DFT-PBEsol run on Cd2S3Se2Zn3 (Imm2) finished: me* = 0.11 mₑ
DFT (LDA) run on IrW, slab model of the (110) surface, about 8 Å thick, with Pt for the outermost Ir finished: theoretical bandgap = 0.00 eV
PET-OMat-S (machine-learned potential) run on Fe6CrMo2Mn3 (Immm) finished: polycrystalline shear modulus in the Voigt-Reuss-Hill approximation = 74.22 GPa, Hill-averaged Young's modulus = 194.7 GPa, highest Γ-point phonon frequency of the simulation cell = 288.4 1/cm, excess enthalpy over a mechanical mixture of Fm-3m Fe2CrMn and Fm-3m Fe2MoMn = 8.428 meV/atom, VRH Poisson's ratio = 0.311, isotropic aggregate VP = 5.631 km s⁻¹
PBEsol+D3 run on AlInSb2(100) slab (P-4m2), 15.7 Å film finished: E_vac − E_CBM = 3.95 eV
r2SCAN+D3(BJ)-ATM run on PtSn3Sr3 (P-1), Sn-site Sb (next to 1 Pt and 1 Sn), 1 in 12 finished: DOS within ~0.4 eV of EF = 0.384 states/eV per atom
r2SCAN+rVV10 run on Al2C3Ti5 (R-3m), Al-site Mg, 1 in 8 finished: energy of substitution = 1.18 eV
DFT-r2SCAN run on Bi2CaIn3(110) slab (C2/c), 11.2 Å film finished: electron work function = 4.20 eV
DD-r2SCANH run on N3WY (R3c), neutral Y-site vacancy, 40-atom cell finished: theoretical width of the largest electronic gap close to EF = 1.381 eV, theoretical gap between the highest occupied and lowest unoccupied levels = 0.584 eV, net μ_spin per cell = 3 μB, maximum local spin moment = 0.506 μB
DFT-r2SCAN run on AlNTi (I-4m2) finished: unit cell dimension a = 4.172 angstrom, cell parameter along the c axis = 8.142 angstrom
mBEEF run on Al5Co4Ta(110) slab (P4/mmm), 6.0 Å film finished: DOS within ~0.2 eV of EF = 0.824 states/eV per atom
DFT-PBEsol run on Ag3Br2Cl2 (P-1), (100) surface, 7.8 Å film finished: surface energy per unit area = 0.21 J m⁻²
DFT-HSE06 run on AsBi2S2(010) slab (C2/m), 6.1 Å film finished: E_vac − E_CBM = 4.30 eV
HISS run on AlFe6GaNi8 (Cmmm) finished: theoretical bandgap = 0.00 eV
HISS run on BaIrO6Sb(11-20) slab (P312), 8.0 Å film (remark: doubtful: the gap is so narrow that the bands may be crossed or inverted) finished: theoretical bandgap = 0.09 eV
optPBE-vdW run on GeHf4Sn(101) slab (P4/mcc), 8.4 Å film (remark: doubtful: it includes the strain energy of another functional's geometry) finished: surface energy per unit area = 1.71 J m⁻²
DFT-HSE06 run on AsIn4N3(11-20) slab (P3m1), 5.5 Å film finished: theoretical bandgap = 0.85 eV
DFT-r2SCAN run on CuMnTi4 (P4/mmm), neutral Ti on the Cu site, 24-atom cell finished: average outward movement of the atoms coordinating the defect site = 0.026 angstrom, largest host-atom relaxation distance = 0.096 angstrom
rVV10 run on GeO6Pd2 (C2/m), isolated sheet, 1 layer (remark: doubtful) finished: mh* (harmonic average over directions) = 3.152 mₑ
SevenNet-0 (machine-learned potential) run on Co2HfSi2 (I4/mmm), Co-site Cu, 1 in 10 finished: energy of substitution = 0.86 eV
MACE-MPA-0 (machine-learned potential) run on AgC2GaV4 (P-6m2) finished: formation enthalpy = -0.39 eV atom⁻¹
DFT-PBEsol run on Cu4Sc3Y (P4/mmm), neutral Sc-site vacancy (site 2 of 3), 32-atom cell finished: DOS within ~0.4 eV of EF = 0.769 states/eV per atom
r2SCAN+SOC run on C3GeSi3Sn(010) slab (Amm2), 6.9 Å film finished: electron work function = 4.82 eV
DFT-PBEsol run on Ta2MoGe2Si4 (C2) finished: DOS within ~0.2 eV of EF = 0.337 states/eV per atom
DFT-HSE06 run on GeInTe3(010) slab (P21/m), 4.2 Å film finished: theoretical bandgap = 0.00 eV